{"formula": "NbTi3O8", "sg": "No. 25", "xc": "r2SCAN meta-GGA", "a [Å]": 3.857, "cell parameter along the b axis [Å]": 6.069, "c [Å]": 8.923}
{"formula": "Al2CS", "sg": "P-4m2", "case": "Sn substituting for Al, 1 in 16", "xc": "r2SCAN meta-GGA", "a [Å]": 3.460, "c [Å]": 5.160, "average distance from the dopant site to its 2 nearest neighbors [Å]": 2.120, "volumetric strain based on volume per atom [%]": 1.861}
{"formula": "IrNi2AgO6", "sg": "No. 146", "case": "Ni-site Co (Co_Ni) (3-fold site), x_Co = 12.5%", "xc": "r2SCAN meta-GGA", "remark": "doubtful", "a [Å]": 5.139, "c [Å]": 13.93, "average distance from the dopant site to its 3 nearest neighbors [Å]": 1.946, "volumetric strain based on volume per atom [%]": 0.061}
{"formula": "Mo5B2P", "sg": "I4/mcm", "case": "Ta substituting for Mo (site 3 of 3), 10% Ta", "xc": "r2SCAN meta-GGA", "a [Å]": 5.994, "c [Å]": 11.12, "average distance from the dopant site to its 9 nearest neighbors [Å]": 2.608, "volumetric strain based on volume per atom [%]": 0.957}
{"formula": "Fe5Si3", "sg": "I4/mcm", "xc": "GGA-PBEsol", "a [Å]": 8.744, "c [Å]": 4.549}
{"formula": "SrAg2GeS4", "sg": "No. 23", "xc": "HSE06 hybrid DFT", "a [Å]": 6.797, "cell parameter along the b axis [Å]": 6.961, "c [Å]": 7.713, "volumetric mass density [g/cc]": 4.589, "mean nearest-neighbour distance [Å]": 2.405, "average distance between Sr and its 8 nearest neighbours [Å]": 3.233, "experiment": "SrAg2GeS4 (tetragonal, I-42m): density 4.688 g/cm³ (calculated from X-ray cell)"}
{"formula": "Ba2Ti2O5", "sg": "P4/mmm", "xc": "r2SCAN meta-GGA", "a [Å]": 3.971, "c [Å]": 8.177}
{"formula": "Sc2V3O8", "sg": "C2/m", "xc": "r2SCAN meta-GGA", "a [Å]": 10.59, "cell parameter along the b axis [Å]": 5.739, "c [Å]": 4.934, "volumetric mass density [g/cc]": 4.377, "mean nearest-neighbour distance [Å]": 1.976, "β (conventional cell) [degrees]": 110.3}
{"formula": "Th3P4-type Th3Sb4", "xc": "r2SCAN meta-GGA", "a [Å]": 9.465, "experiment": "a = 9.372 Å (Th3P4 type (D7_3), X-ray diffraction)"}
{"formula": "Y2TeSe", "sg": "No. 160", "case": "Se-site Br (Br_Se), sublattice concentration 1/7", "xc": "r2SCAN meta-GGA", "a [Å]": 4.103, "c [Å]": 21.92, "average distance from the dopant site to its 6 nearest neighbors [Å]": 2.935, "volumetric strain based on volume per atom [%]": 0.172}
{"formula": "Y2MnPt3Al4", "sg": "No. 21", "case": "Al-site Cd (Cd_Al) (site 2 of 3), sublattice concentration 1/12", "xc": "r2SCAN meta-GGA", "a [Å]": 5.853, "cell parameter along the b axis [Å]": 5.847, "c [Å]": 10.86, "average distance from the dopant site to its 4 nearest neighbors [Å]": 2.697, "volumetric strain based on volume per atom [%]": 1.106}
{"formula": "CoAuSn2", "sg": "No. 164", "case": "Au-site Cu (Cu_Au), x_Cu = 16.7%", "xc": "r2SCAN meta-GGA", "a [Å]": 4.081, "c [Å]": 5.276, "average distance from the dopant site to its 8 nearest neighbors [Å]": 2.713, "volumetric strain based on volume per atom [%]": -1.242}
{"formula": "YB4", "sg": "P4/mbm", "case": "Br substituting for B (site 2 of 3), 1 in 32", "xc": "r2SCAN meta-GGA", "a [Å]": 7.205, "c [Å]": 4.089, "average distance from the dopant site to its 3 nearest neighbors [Å]": 2.088, "volumetric strain based on volume per atom [%]": 4.658}
{"formula": "Ga2NAs", "sg": "R3m", "case": "C substituting for N, 1 in 7", "xc": "r2SCAN meta-GGA", "a [Å]": 3.566, "c [Å]": 18.18, "average distance from the dopant site to its 4 nearest neighbors [Å]": 2.055, "volumetric strain based on volume per atom [%]": -0.592}
{"formula": "HfZrNi2Ge4", "sg": "P4mm", "case": "W substituting for Zr, 1 in 4", "xc": "r2SCAN meta-GGA", "a [Å]": 3.761, "c [Å]": 8.859, "average distance from the dopant site to its 12 nearest neighbors [Å]": 2.846, "volumetric strain based on volume per atom [%]": -1.974}
{"formula": "Sr7H12Cl2", "sg": "No. 174", "case": "Sr-site Na (Na_Sr) (3-fold site), sublattice concentration 1/14", "xc": "r2SCAN meta-GGA", "a [Å]": 9.903, "c [Å]": 3.949, "average distance from the dopant site to its 3 nearest neighbors [Å]": 2.254, "volumetric strain based on volume per atom [%]": -0.916}